Calculated properties

## non-crystalline Si0.7Al0.22Zr0.08OxNy (N/(N+O) = 0.44)
r2SCAN+rVV10 results
remark: a learned potential made the glass; this method failed its lab check; its conductivities tend to be low
AF thermal conductivity at 600 K: 1.39 W/mK

## amorphous Si89Ti11 oxide
r2SCAN+rVV10 results
remark: a learned potential made the glass; this method failed its lab check; its conductivities tend to be low
AF thermal conductivity at 100 K: 0.462 W/mK
AF thermal conductivity at 150 K: 0.634 W/mK
AF thermal conductivity at 200 K: 0.753 W/mK
AF thermal conductivity at 250 K: 0.839 W/mK
AF thermal conductivity at 400 K: 0.995 W/mK
AF thermal conductivity at 500 K: 1.05 W/mK

## amorphous Zn54Ga46 oxide
r2SCAN+rVV10 results
remark: a learned potential made the glass; this method failed its lab check; its conductivities tend to be low
AF thermal conductivity at 600 K: 0.861 W/mK

## non-crystalline Ge31Se19Te50
r2SCAN+rVV10 results
remark: a learned potential made the glass; this method failed its lab check; its conductivities tend to be low
AF thermal conductivity at 100 K: 0.122 W/mK
AF thermal conductivity at 150 K: 0.127 W/mK
AF thermal conductivity at 200 K: 0.129 W/mK
AF thermal conductivity at 250 K: 0.130 W/mK
AF thermal conductivity at 400 K: 0.131 W/mK
AF thermal conductivity at 500 K: 0.131 W/mK

## non-crystalline In0.51Sn0.49O1.745
r2SCAN+rVV10 results
remark: a learned potential made the glass; this method failed its lab check; its conductivities tend to be low
AF thermal conductivity at 100 K: 0.441 W/mK
AF thermal conductivity at 150 K: 0.585 W/mK
AF thermal conductivity at 200 K: 0.686 W/mK
AF thermal conductivity at 250 K: 0.756 W/mK
AF thermal conductivity at 400 K: 0.865 W/mK
AF thermal conductivity at 500 K: 0.897 W/mK

## non-crystalline Si0.62Al0.38O1.81
r2SCAN+rVV10 results
remark: a learned potential made the glass; this method failed its lab check; its conductivities tend to be low
AF thermal conductivity at 100 K: 0.436 W/mK
AF thermal conductivity at 150 K: 0.618 W/mK
AF thermal conductivity at 200 K: 0.747 W/mK
AF thermal conductivity at 250 K: 0.841 W/mK
AF thermal conductivity at 400 K: 1.01 W/mK
AF thermal conductivity at 500 K: 1.07 W/mK

## non-crystalline Ga28Ge28Se44
r2SCAN+rVV10 results
remark: a learned potential made the glass; this method failed its lab check; its conductivities tend to be low
AF thermal conductivity at 600 K: 0.257 W/mK

## non-crystalline Al0.65Ca0.19Si0.16OxNy (N/(N+O) = 0.38)
r2SCAN+rVV10 results
remark: a learned potential made the glass; this method failed its lab check; its conductivities tend to be low
AF thermal conductivity at 600 K: 1.45 W/mK

## non-crystalline Al0.8B0.2O1.5
r2SCAN+rVV10 results
remark: a learned potential made the glass; this method failed its lab check; its conductivities tend to be low
AF thermal conductivity at 100 K: 0.524 W/mK
AF thermal conductivity at 150 K: 0.826 W/mK
AF thermal conductivity at 200 K: 1.06 W/mK
AF thermal conductivity at 250 K: 1.24 W/mK
AF thermal conductivity at 400 K: 1.53 W/mK
AF thermal conductivity at 500 K: 1.63 W/mK

## non-crystalline Ga0.39Sn0.39Zn0.22O1.585
r2SCAN+rVV10 results
remark: a learned potential made the glass; this method failed its lab check; its conductivities tend to be low
AF thermal conductivity at 600 K: 0.952 W/mK

## amorphous Hf55Y36Al9 oxide
r2SCAN+rVV10 results
remark: a learned potential made the glass; this method failed its lab check; its conductivities tend to be low
AF thermal conductivity at 600 K: 0.981 W/mK

## non-crystalline Sn0.45Zn0.4W0.15O1.75
r2SCAN+rVV10 results
remark: a learned potential made the glass; this method failed its lab check; its conductivities tend to be low
AF thermal conductivity at 100 K: 0.416 W/mK
AF thermal conductivity at 150 K: 0.543 W/mK
AF thermal conductivity at 200 K: 0.629 W/mK
AF thermal conductivity at 250 K: 0.687 W/mK
AF thermal conductivity at 400 K: 0.780 W/mK
AF thermal conductivity at 500 K: 0.808 W/mK

## non-crystalline Ta0.74Ti0.26O2.37
r2SCAN+rVV10 results
remark: a learned potential made the glass; this method failed its lab check; its conductivities tend to be low
AF thermal conductivity at 100 K: 0.380 W/mK
AF thermal conductivity at 150 K: 0.521 W/mK
AF thermal conductivity at 200 K: 0.624 W/mK
AF thermal conductivity at 250 K: 0.699 W/mK
AF thermal conductivity at 400 K: 0.830 W/mK
AF thermal conductivity at 500 K: 0.873 W/mK

## non-crystalline Sn0.74Hf0.26O2
r2SCAN+rVV10 results
remark: a learned potential made the glass; this method failed its lab check; its conductivities tend to be low
AF thermal conductivity at 100 K: 0.410 W/mK
AF thermal conductivity at 150 K: 0.557 W/mK
AF thermal conductivity at 200 K: 0.666 W/mK
AF thermal conductivity at 250 K: 0.744 W/mK
AF thermal conductivity at 400 K: 0.870 W/mK
AF thermal conductivity at 500 K: 0.908 W/mK

## non-crystalline Ge26P14Si7Te53
r2SCAN+rVV10 results
remark: a learned potential made the glass; this method failed its lab check; its conductivities tend to be low
AF thermal conductivity at 100 K: 0.124 W/mK
AF thermal conductivity at 150 K: 0.130 W/mK
AF thermal conductivity at 200 K: 0.132 W/mK
AF thermal conductivity at 250 K: 0.133 W/mK
AF thermal conductivity at 400 K: 0.134 W/mK
AF thermal conductivity at 500 K: 0.134 W/mK

## non-crystalline As15Ge7Se78
r2SCAN+rVV10 results
remark: a learned potential made the glass; this method failed its lab check; its conductivities tend to be low
AF thermal conductivity at 100 K: 0.124 W/mK
AF thermal conductivity at 150 K: 0.131 W/mK
AF thermal conductivity at 200 K: 0.134 W/mK
AF thermal conductivity at 250 K: 0.135 W/mK
AF thermal conductivity at 400 K: 0.137 W/mK
AF thermal conductivity at 500 K: 0.137 W/mK

## amorphous Sb54Ge13Te33
r2SCAN+rVV10 results
remark: a learned potential made the glass; this method failed its lab check; its conductivities tend to be low
AF thermal conductivity at 600 K: 0.163 W/mK

## amorphous Al55Hf45 oxynitride with 42% N
r2SCAN+rVV10 results
remark: a learned potential made the glass; this method failed its lab check; its conductivities tend to be low
AF thermal conductivity at 100 K: 0.347 W/mK
AF thermal conductivity at 150 K: 0.512 W/mK
AF thermal conductivity at 200 K: 0.647 W/mK
AF thermal conductivity at 250 K: 0.752 W/mK
AF thermal conductivity at 400 K: 0.933 W/mK
AF thermal conductivity at 500 K: 0.992 W/mK

## non-crystalline Hf0.9La0.1O1.95
r2SCAN+rVV10 results
remark: a learned potential made the glass; this method failed its lab check; its conductivities tend to be low
AF thermal conductivity at 100 K: 0.417 W/mK
AF thermal conductivity at 150 K: 0.571 W/mK
AF thermal conductivity at 200 K: 0.687 W/mK
AF thermal conductivity at 250 K: 0.771 W/mK
AF thermal conductivity at 400 K: 0.905 W/mK
AF thermal conductivity at 500 K: 0.946 W/mK

## amorphous Zr54Al23Sc23 oxide
r2SCAN+rVV10 results
remark: a learned potential made the glass; this method failed its lab check; its conductivities tend to be low
AF thermal conductivity at 100 K: 0.503 W/mK
AF thermal conductivity at 150 K: 0.742 W/mK
AF thermal conductivity at 200 K: 0.916 W/mK
AF thermal conductivity at 250 K: 1.04 W/mK
AF thermal conductivity at 400 K: 1.24 W/mK
AF thermal conductivity at 500 K: 1.30 W/mK

## non-crystalline Si0.58Al0.33B0.09O1.79
r2SCAN+rVV10 results
remark: a learned potential made the glass; this method failed its lab check; its conductivities tend to be low
AF thermal conductivity at 600 K: 1.13 W/mK

## non-crystalline As18Sb11Se63Sn8
r2SCAN+rVV10 results
remark: a learned potential made the glass; this method failed its lab check; its conductivities tend to be low
AF thermal conductivity at 100 K: 0.137 W/mK
AF thermal conductivity at 150 K: 0.146 W/mK
AF thermal conductivity at 200 K: 0.150 W/mK
AF thermal conductivity at 250 K: 0.152 W/mK
AF thermal conductivity at 400 K: 0.154 W/mK
AF thermal conductivity at 500 K: 0.154 W/mK

## non-crystalline Si0.7Ca0.24Al0.06OxNy (N/(N+O) = 0.68)
r2SCAN+rVV10 results
remark: a learned potential made the glass; this method failed its lab check; its conductivities tend to be low
AF thermal conductivity at 100 K: 0.430 W/mK
AF thermal conductivity at 150 K: 0.648 W/mK
AF thermal conductivity at 200 K: 0.808 W/mK
AF thermal conductivity at 250 K: 0.926 W/mK
AF thermal conductivity at 400 K: 1.13 W/mK
AF thermal conductivity at 500 K: 1.20 W/mK

## non-crystalline S34Sb39Se27
r2SCAN+rVV10 results
remark: a learned potential made the glass; this method failed its lab check; its conductivities tend to be low
AF thermal conductivity at 100 K: 0.156 W/mK
AF thermal conductivity at 150 K: 0.170 W/mK
AF thermal conductivity at 200 K: 0.176 W/mK
AF thermal conductivity at 250 K: 0.179 W/mK
AF thermal conductivity at 400 K: 0.183 W/mK
AF thermal conductivity at 500 K: 0.184 W/mK

## amorphous Hf37Ta31Al25Zr7 oxide
r2SCAN+rVV10 results
remark: a learned potential made the glass; this method failed its lab check; its conductivities tend to be low
AF thermal conductivity at 600 K: 0.929 W/mK

## non-crystalline Ge20Sb7Se57Si16
r2SCAN+rVV10 results
remark: a learned potential made the glass; this method failed its lab check; its conductivities tend to be low
AF thermal conductivity at 600 K: 0.163 W/mK

## non-crystalline AlOxNy (N/(N+O) = 0.47)
r2SCAN+rVV10 results
remark: a learned potential made the glass; this method failed its lab check; its conductivities tend to be low
AF thermal conductivity at 600 K: 1.94 W/mK

## non-crystalline As5Se68Te27
r2SCAN+rVV10 results
remark: a learned potential made the glass; this method failed its lab check; its conductivities tend to be low
AF thermal conductivity at 600 K: 0.136 W/mK

## non-crystalline B0.8Si0.11N0.09 (density 1.850 g/cm³)
r2SCAN+rVV10 results
remark: a learned potential made the glass; this method failed its lab check; its conductivities tend to be low
AF thermal conductivity at 600 K: 1.19 W/mK

## non-crystalline As11Ga12Ge46Se31
r2SCAN+rVV10 results
remark: a learned potential made the glass; this method failed its lab check; its conductivities tend to be low
AF thermal conductivity at 100 K: 0.220 W/mK
AF thermal conductivity at 150 K: 0.241 W/mK
AF thermal conductivity at 200 K: 0.250 W/mK
AF thermal conductivity at 250 K: 0.254 W/mK
AF thermal conductivity at 400 K: 0.260 W/mK
AF thermal conductivity at 500 K: 0.261 W/mK

## non-crystalline Si0.77B0.12Zr0.11O1.94
r2SCAN+rVV10 results
remark: a learned potential made the glass; this method failed its lab check; its conductivities tend to be low
AF thermal conductivity at 600 K: 0.981 W/mK

## non-crystalline Ga6Ge13Sb28Te53
r2SCAN+rVV10 results
remark: a learned potential made the glass; this method failed its lab check; its conductivities tend to be low
AF thermal conductivity at 600 K: 0.163 W/mK